Calculated properties

With r²SCAN, we obtain for Ti2Ge (I4/mcm) a PDOS(EF) of titanium 3d orbitals per eV per atom of Ti of 0.57, a PDOS(EF) of germanium 4s orbitals per eV per atom of Ge of 0.009 and a PDOS(EF) of germanium 4p orbitals per eV per atom of Ge of 0.074.

With r²SCAN, we obtain for Ba2RhPt3In4 (P-4m2) a PDOS(EF) of barium 5d orbitals per eV per atom of Ba of 0.47, a PDOS(EF) of rhodium 4d orbitals per eV per atom of Rh of 0.64, a PDOS(EF) of platinum 5d orbitals per eV per atom of Pt of 0.27, a PDOS(EF) of indium 5s orbitals per eV per atom of In of 0.085 and a PDOS(EF) of indium 5p orbitals per eV per atom of In of 0.52.

Calculations on Fe3IrP8 (P2/m, no. 10) with r²SCAN yield a PDOS(EF) of iron 3d orbitals per eV per atom of Fe of 0.23, a PDOS(EF) of iridium 5d orbitals per eV per atom of Ir of 0.27 and a PDOS(EF) of phosphorus 3p orbitals per eV per atom of P of 0.078.

With r²SCAN, we obtain for Zr2Fe3Ru (P63/mmc) a PDOS(EF) of zirconium 4d orbitals per eV per atom of Zr of 0.49, a PDOS(EF) of iron 3d orbitals per eV per atom of Fe of 0.52 and a PDOS(EF) of ruthenium 4d orbitals per eV per atom of Ru of 0.52.

With r²SCAN, we obtain for Ca2CuAs2 (C2/m, no. 12) a PDOS(EF) of calcium 3d orbitals per eV per atom of Ca of 0.080, a PDOS(EF) of copper 3d orbitals per eV per atom of Cu of 0.012, a PDOS(EF) of arsenic 4s orbitals per eV per atom of As of 0.002 and a PDOS(EF) of arsenic 4p orbitals per eV per atom of As of 0.042.

With r²SCAN, we obtain for RhIrPt6 (C2/m, no. 12) a PDOS(EF) of rhodium 4d orbitals per eV per atom of Rh of 1.62, a PDOS(EF) of iridium 5d orbitals per eV per atom of Ir of 1.83 and a PDOS(EF) of platinum 5d orbitals per eV per atom of Pt of 1.11.

Calculations on Ra4Ni3CoS8 (Amm2, no. 38) with r²SCAN yield a PDOS(EF) of radium 6d orbitals per eV per atom of Ra of 0.063, a PDOS(EF) of nickel 3d orbitals per eV per atom of Ni of 0.85, a PDOS(EF) of cobalt 3d orbitals per eV per atom of Co of 0.27 and a PDOS(EF) of sulfur 3p orbitals per eV per atom of S of 0.12.

Calculations on SrAu2In5 (Immm, no. 71) with r²SCAN yield a PDOS(EF) of strontium 4d orbitals per eV per atom of Sr of 0.26, a PDOS(EF) of gold 5d orbitals per eV per atom of Au of 0.079, a PDOS(EF) of indium 5s orbitals per eV per atom of In of 0.11 and a PDOS(EF) of indium 5p orbitals per eV per atom of In of 0.29.